Calculations on a nearest-neighbor Ti(Hf)–H(i) pair in HfO4Zr (Pc) (polar orthorhombic phase, Hf and Zr in alternate (001) planes, charge -3, spin 1, about C1 symmetry, nucleus: H with 1 Hf at 1.97 Å, 1 Zr at 1.97 Å and 2 O at 2.15 to 2.17 Å, part of the defect, 2.64 Å from the atom with the most spin) with PBEsol on HSE06 geometries yield a ¹H Fermi contact coupling of -1.57 MHz, a ¹H dipolar hyperfine coupling T (A∥ = a_iso + 2T) of 3.66 MHz and a net spin within the atom's Voronoi cell of 0.022 electrons.
Calculations on a nearest-neighbor H(i)–H(i) pair in zircon (O4SiZr) (charge -1, spin 1/2, about C1 symmetry, nucleus: H with 1 H at 0.74 Å and 1 Zr at 2.29 Å, part of the defect, 2.74 Å from the atom with the most spin) with DD-PBE0 on HSE06 geometries (remark: this charge is never the stable one) yield a ¹H Fermi contact coupling of 20.9 MHz, a ¹H dipolar hyperfine coupling T (A∥ = a_iso + 2T) of -3.61 MHz and a net spin within the atom's Voronoi cell of 0.030 electrons.
Calculations on a nearest-neighbor Y(Hf)–H(i) pair in HfO2 (Pca21) (charge -1, spin 1/2, about C1 symmetry, nucleus: H with 1 O at 1.53 Å, 2 Hf at 2.18 to 2.39 Å and 1 Y at 2.39 Å, part of the defect and with the most spin) with r²SCAN on HSE06 geometries (remark: this charge is never the stable one; the electron may be partly the host's own) yield a ¹H Fermi contact coupling of 812 MHz, a ¹H dipolar hyperfine coupling T (A∥ = a_iso + 2T) of 7.77 MHz and a net spin within the atom's Voronoi cell of 0.466 electrons.